formula	system	method	remark	result
W native oxide, modeled as a-WO3 with 4.1 OH/nm²	reaction C4H10O3P* + H* → BuPO3H2 at a full inhibitor layer of butylphosphonic acid (bound by BuPO3H2 + OH* → PC4H10O3* + H2O; 1.4 per nm²), 1.46 nm² of surface per supercell	transition-state theory on HSE06-D3(BJ)//r²SCAN+rVV10	r2SCAN+rVV10 missed its lab check on layers' densities and losses; one patch of a glass that a learned potential made; the reference surface relaxed to a lower form	log10 of the net turnover frequency in s⁻¹ at 150 °C, neglecting competing reactions -9.3; log10 of the net turnover frequency in s⁻¹ at 250 °C, neglecting competing reactions -3.5; log10 of the net turnover frequency in s⁻¹ at 350 °C, neglecting competing reactions 0.4; log10 of the net turnover frequency in s⁻¹ at 450 °C, neglecting competing reactions 3.2
bare TiN(100)	reaction WOCl4 → WOCl3* + Cl* at a full inhibitor layer of butanethiol (bound by BuSH → C4H9S* + ½ H2; 5.6 per nm²), less one molecule per cell,, 1.78 nm² cell	r²SCAN+rVV10	other bonds change too; the inhibitors move aside, over an unknown barrier; the reference layer relaxed to a lower form	Bader charge of the reacting W atom at the transition state 2.19 e; Bader charge of the reacting Cl atom at the transition state -0.64 e
bare W(110)	reaction Hf(NMe2)4 → C8H23HfN4* + H* (by C-H scission; Hf(NMe2)4 = tetrakis(dimethylamido)hafnium) at a full inhibitor layer of acetone (bound by acetone → C3H5O* + ½ H2; 4.7 per nm²), 1.48 nm² cell	optB88-vdW//r²SCAN+rVV10	not checked against measurements; a product has no bond to the surface, and might desorb	ΔE_rxn (separated reactants → adsorbed products) 0.10 eV
amorphous HfO2 with no terminating surface groups	reaction C4H9S* → C4H8 + S* + H* at a full inhibitor layer of butanethiol (bound by BuSH → C4H9S* + H*; 0.8 per nm²), 1.19 nm² of surface per supercell	transition-state theory on ωB97M-V//r²SCAN+rVV10	r2SCAN+rVV10 missed its lab check on layers' densities and losses; one patch of a glass that a learned potential made	Arrhenius E_a of the forward reaction at 250 °C 2.70 eV; log10 of the first-order rate constant of the forward reaction in s⁻¹ at 250 °C -12.5; log10 k_r (reverse reaction, k_r in s⁻¹) at 250 °C -7.9; Arrhenius-form activation energy for release of the gaseous product from the surface at 250 °C 0.49 eV; decadic logarithm of the rate constant for release of the gaseous product from the surface in s⁻¹ at 250 °C 11.6
amorphous Si3N4 with 4.3 NH2 and 4.3 NH per nm²	H2 adsorbed on a full inhibitor layer of butyltrihydroxysilane (bound by Si(nBu)(OH)3 + NH2* → SiC4H11O3* + NH3; 3.4 per nm²), 1.16 nm² cell	ωB97M-V//r²SCAN+rVV10	r2SCAN+rVV10 missed its lab check on layers' densities and losses; one patch of a glass that a learned potential made; the slab has a lower form	E_ads of the molecule (negative = bound) -0.07 eV
bare cubic TaN(100), distorted	reaction EtOH → OEt* + H* (by O-H scission, on the surface's metal atoms; EtOH = ethanol), 1.54 nm² cell, gas at 10 Pa	transition-state theory on r²SCAN+rVV10	this method missed its lab check on sticking probabilities; a structure isn't fully relaxed; the ideal slab's distortion is peculiar to this cell	Arrhenius activation energy for reaction from the adsorbed state (250 °C) 0.64 eV; log10 of the first-order pre-exponential factor for reaction of the adsorbed species in s⁻¹ at 250 °C 13.0; log k (base 10, k in s⁻¹) for the surface reaction from the adsorbed state at 250 °C 6.8; log10 k_r (reverse reaction, k_r in s⁻¹) at 250 °C -6.5; lg of the reactive collision probability at the surface at 250 °C 0.0
amorphous MoO3 with 4.1 OH per nm² (a model of molybdenum's native oxide), carrying the product of Mo(cht)(CO)3 → Mo(cht)(CO)2* + CO	reaction Mo(cht)(CO)2* + H2 → MoH(cht)(CO)2* + H* (with that H on an atom that held the fragment), 1.46 nm² of surface per supercell	optB88-vdW//r²SCAN+rVV10	not checked against measurements; one patch of a glass that a learned potential made; the precursor's own reaction is doubtful; the reference surface relaxed to a lower form; the surface rearranged as it relaxed	ΔE_rxn (separated reactants → adsorbed products) 0.10 eV
a-Al2O3 (7.2 OH/nm²)	reaction [C8H19O3P]* + Mo(CO)6 → [C8H19O3P]Mo(CO)5* + CO at a full inhibitor layer of octylphosphonic acid (bound by OctPO3H2 → OctPO3H2*; 4.5 per nm²), surface cell area 1.11 nm², p = 10 Pa	transition-state theory on HSE06-D3(BJ)//r²SCAN+rVV10	not checked against measurements; from a constrained structure, not a true saddle; one patch of a glass that a learned potential made; the reference layer relaxed to a lower form; the slab has a lower form; with estimated vibrations	Arrhenius activation energy for reaction from the adsorbed state (250 °C) 5.63 eV; log k (base 10, k in s⁻¹) for the surface reaction from the adsorbed state at 250 °C -41.9; lg of the reactive collision probability at the surface at 250 °C -54.3
wurtzite CoO(0001) with 5.7 bridging OH per nm² (a model of cobalt's native oxide)	reaction Ru(tmm)(CO)3 → C7H5O3Ru* + H* (by C-H scission, and then H2O leaves to the gas; Ru(tmm)(CO)3 = tricarbonyl(trimethylenemethane)ruthenium) at a full inhibitor layer of 3-hexyne (bound by hexyne + H* → C6H11*; 2.8 per nm²), 1.40 nm² cell, gas at 10 Pa	transition-state theory on optB88-vdW//r²SCAN+rVV10	not checked against measurements; an unconfirmed saddle; this method nearly closes the oxide's gap; with estimated vibrations	Arrhenius activation energy for reaction from the adsorbed state (250 °C) 2.51 eV; log k (base 10, k in s⁻¹) for the surface reaction from the adsorbed state at 250 °C -11.2; log10 k_r (reverse reaction, k_r in s⁻¹) at 250 °C 11.8; lg of the reactive collision probability at the surface at 250 °C -29.7
amorphous TiO2 with an OH density of 4.1 per nm², holding the product of O-H* + MoO2Br2 → O-MoO2Br* + HBr	reaction MoO2Br* + H2 → MoHOBr(OH)*, surface cell area 1.46 nm², p = 10 Pa	transition-state theory on HSE06-D3(BJ)//r²SCAN+rVV10	not checked against measurements; one patch of a glass that a learned potential made; the precursor's own reaction is doubtful; with estimated vibrations	log k (base 10, k in s⁻¹) for the surface reaction from the adsorbed state at 250 °C -6.1
model SiOCH: methylated a-SiO2, 2.8 Si-CH3 nm⁻², 1.4 OH nm⁻²	reaction O-[C3H9Si]* + Ni(dmap)2 → O-Ni(dmap)* + [C3H9Si]dmap (Ni(dmap)2 = bis(1-dimethylamino-2-propoxo)nickel) at a full inhibitor layer of (dimethylamino)trimethylsilane (bound by SiMe3(NMe2) + H* → SiC3H9* + C2H7N; 0.7 per nm²), surface cell area 1.45 nm², p = 10 Pa	transition-state theory on r²SCAN+rVV10	not checked against measurements; an unconfirmed saddle; one patch of a glass that a learned potential made; the slab may have a lower form; with estimated vibrations	log10 of the first-order pre-exponential factor for reaction of the adsorbed species in s⁻¹ at 250 °C 13.8; log k (base 10, k in s⁻¹) for the surface reaction from the adsorbed state at 250 °C -7.4
OH-terminated disordered RuO2 layer on Ru(0001) at 3.8 OH/nm², modelling native ruthenium oxide	reaction Ru(chd)(CO)3 → C9H7O3Ru* + H* (by C-H scission; Ru(chd)(CO)3 = tricarbonyl(1,3-cyclohexadiene)ruthenium), surface cell area 1.57 nm², p = 10 Pa	transition-state theory on r²SCAN+rVV10	this method missed its lab check on sticking probabilities; a lower, reacted state exists; one patch of a glass that a learned potential made; with estimated vibrations	log10 of the first-order pre-exponential factor for reaction of the adsorbed species in s⁻¹ at 250 °C 11.7; log k (base 10, k in s⁻¹) for the surface reaction from the adsorbed state at 250 °C 1.4
Si(100)-(2×1), with one H on each dimer atom, carrying the product of Si-H* + Ru(cymene)(chd) → Si-Ru(cymene)(chd·H)*	reaction Ru(cymene)(chd·H)* + H2 → RuH(cymene)* + chd·H2, 1.18 nm² of surface per supercell	r²SCAN+rVV10	the precursor's own reaction is doubtful	r(Ru–H) for the bond formed, product structure 1.59 Å
hydroxyl-covered wurtzite ZnO(0001) (bridging OH coverage 5.6 nm⁻²)	tricarbonyl(trimethylenemethane)ruthenium adsorbed on a full inhibitor layer of (dimethylamino)trimethylsilane (bound by SiMe3(NMe2) + H* → SiC3H9* + C2H7N; 2.8 per nm²), 1.44 nm² of surface per supercell	transition-state theory on optB88-vdW//r²SCAN+rVV10	not checked against measurements; the polar slab has an unscreened field; with estimated vibrations	log10 k_des (k_des in s⁻¹) for desorption of the intact molecule at 150 °C 12.9
bare Cu(111) slab	reaction [C4H9S]* + RuCpEt(CO)2 → Et* + [C4H9S]Ru(C5H5)(CO)2 (RuCpEt(CO)2 = dicarbonyl(cyclopentadienyl)(ethyl)ruthenium) at a full inhibitor layer of butanethiol (bound by BuSH → C4H9S* + ½ H2; 6.1 per nm²), surface cell area 1.48 nm², p = 10 Pa	transition-state theory on rev-vdW-DF2//r²SCAN+rVV10	not checked against measurements; a surface atom is drawn up, over an unknown barrier; an inhibitor lifts off the surface, over an unknown barrier; from a constrained structure, not a true saddle; with estimated vibrations	log k (base 10, k in s⁻¹) for the surface reaction from the adsorbed state at 250 °C -35.0
clean C54-TiSi2(001)	reaction Hf(MeCp)2Me(OMe) → Hf(MeCp)2Me* + OMe* (Hf(MeCp)2Me(OMe) = methoxo(methyl)bis(methylcyclopentadienyl)hafnium), 1.57 nm² of surface per supercell	optB88-vdW//r²SCAN+rVV10	r2SCAN+rVV10 missed its lab check on barriers; the saddle may be that of another motion; the slab has a lower form	apparent barrier (transition state vs. separated reactants) -1.57 eV; largest local barrier along the path, from an on-path minimum 0.77 eV
clean Cu(111) versus β-Si3N4(0001) with surface densities of 6.0 nm⁻² OH and 6.0 nm⁻² NH	initial uptake of dimethylbis(methylcyclopentadienyl)hafnium with no inhibitor, p_precursor = 10 Pa	transition-state theory on optB88-vdW//r²SCAN+rVV10 (no better than guessing on published processes)	r2SCAN+rVV10 missed its lab check on sticking probabilities; first steps on ideal surfaces, not a film's selectivity; the limits are for a further step that takes 1 s or no time; the slab has a lower form; this approach missed its lab check on selectivity; uptake on Cu(111) may be too high	lower limit of the base-10 logarithm of the rate of uptake on Cu(111) relative to that on hydroxylated Si3N4 at 150 °C -8.4; lower limit of the base-10 logarithm of the rate of uptake on Cu(111) relative to that on hydroxylated Si3N4 at 250 °C -6.6; lower limit of the base-10 logarithm of the rate of uptake on Cu(111) relative to that on hydroxylated Si3N4 at 350 °C -5.3; upper bound on log10 of the Cu(111):hydroxylated Si3N4 uptake-rate ratio at 150 °C -4.9; upper bound on log10 of the Cu(111):hydroxylated Si3N4 uptake-rate ratio at 250 °C -4.2; upper bound on log10 of the Cu(111):hydroxylated Si3N4 uptake-rate ratio at 350 °C -3.6
hydroxylated hexagonal La2O3(0001), with 10.0 OH per nm²	reaction Ru(tmm)(CO)3 → RuC7H6O3* (in which the surface's O-H bond parts; Ru(tmm)(CO)3 = tricarbonyl(trimethylenemethane)ruthenium) at a full inhibitor layer of aniline (bound by aniline + OH* → C6H6N* + H2O; 3.3 per nm²), less one molecule per cell,, 1.20 nm² cell, gas at 10 Pa	transition-state theory on rev-vdW-DF2//r²SCAN+rVV10	not checked against measurements; other bonds change too; the slab has a lower form; the surface has many forms, and lower ones may exist; with estimated vibrations	log10 k_r (reverse reaction, k_r in s⁻¹) at 250 °C 5.9
Mo(110), with half a layer of O in threefold hollows (2×1)	reaction [C4H9S]* + HfCl4 → Cl* + [C4H9S]HfCl3 at a full inhibitor layer of butanethiol (bound by BuSH → C4H9S* + ½ H2; 5.0 per nm²), 1.82 nm² cell, gas at 10 Pa	transition-state theory on r²SCAN+rVV10	not checked against measurements; from a constrained structure, not a true saddle; the products lie above the transition state; the top may be a constrained point on the way into the layer; with estimated vibrations	Arrhenius activation energy for reaction from the adsorbed state (250 °C) 1.25 eV; log10 of the first-order pre-exponential factor for reaction of the adsorbed species in s⁻¹ at 250 °C 12.6; log k (base 10, k in s⁻¹) for the surface reaction from the adsorbed state at 250 °C 0.6; lg of the reactive collision probability at the surface at 250 °C -12.1
bare Ru(0001) slab	reaction Hf(MeCp)2Me2 → C14H19Hf* + H* (by C-H scission; Hf(MeCp)2Me2 = dimethylbis(methylcyclopentadienyl)hafnium), surface cell area 1.57 nm², p = 10 Pa	transition-state theory on optB88-vdW//r²SCAN+rVV10	r2SCAN+rVV10 missed its lab check on sticking probabilities; a higher saddle may lie on the way; a lower path may exist; the adsorbed molecule has a nearly broken bond; with estimated vibrations	Arrhenius activation energy for reaction from the adsorbed state (250 °C) 0.30 eV; log k (base 10, k in s⁻¹) for the surface reaction from the adsorbed state at 250 °C 9.7
hydroxylated m-ZrO2(-111) with 4.5 × 10¹⁴ bridging OH/cm²	reaction O-H* + MoO2(acac)2 → O-MoO2(acac)* + Hacac (MoO2(acac)2 = bis(acetylacetonato)dioxomolybdenum), surface cell area 1.33 nm², p = 10 Pa	transition-state theory on optB88-vdW//r²SCAN+rVV10	r2SCAN+rVV10 missed its lab check on sticking probabilities; with estimated vibrations	log10 k_r (reverse reaction, k_r in s⁻¹) at 250 °C -2.0; lg of the reactive collision probability at the surface at 250 °C 0.0
bare Co(0001)	reaction [C4H9S]* + MoCl5 → Cl* + [C4H9S]MoCl4 at a full inhibitor layer of butanethiol (bound by BuSH → C4H9S* + ½ H2; 6.1 per nm²), 1.47 nm² cell, gas at 10 Pa	transition-state theory on rev-vdW-DF2//r²SCAN+rVV10	not checked against measurements; a higher saddle may lie on the way; an inhibitor lifts off the surface, over an unknown barrier; from a constrained structure, not a true saddle; includes a rearrangement of the surface; the top may be a constrained point on the way into the layer; with estimated vibrations	log10 k_r (reverse reaction, k_r in s⁻¹) at 400 °C -2.4; lg of the reactive collision probability at the surface at 400 °C -20.4
amorphous Si2N2O surface model with NH2, OH and NH groups at respective areal densities of 1.7, 3.4 and 3.4 nm⁻²	reaction O-H* + Hf(MeCp)2Me(OMe) → O-Hf(MeCp)2Me* + MeOH (Hf(MeCp)2Me(OMe) = methoxo(methyl)bis(methylcyclopentadienyl)hafnium), 1.18 nm² of surface per supercell	r²SCAN+rVV10	one patch of a glass that a learned potential made; the slab has a lower form	d_TS(H–O) of the bond formed in the reaction 1.18 Å; d_TS(Hf–O) of the bond formed in the reaction 2.62 Å; d_TS(O–H) of the bond cleaved in the reaction 1.22 Å; d_TS(Hf–O) of the bond cleaved in the reaction 2.14 Å; lower bound for the imaginary normal-mode frequency of the first-order saddle point 446 cm^-1; ZPE correction to the transition-state energy, relative to the separated reactants 0.00 eV
bare NiSi(010), in the setting Pnma, whose b is the shortest axis	(cyclopentadienyl)tris(dimethylamido)hafnium adsorbed, 1.13 nm² cell	transition-state theory on optB88-vdW//r²SCAN+rVV10	not checked against measurements; the slab has a lower form	Arrhenius parameter E_a of molecular desorption at 250 °C 1.75 eV; log10 k_des (k_des in s⁻¹) for desorption of the intact molecule at 150 °C 1.2; log10 k_des (k_des in s⁻¹) for desorption of the intact molecule at 250 °C 5.2; log10 k_des (k_des in s⁻¹) for desorption of the intact molecule at 350 °C 7.9; log10 k_des (k_des in s⁻¹) for desorption of the intact molecule at 450 °C 9.8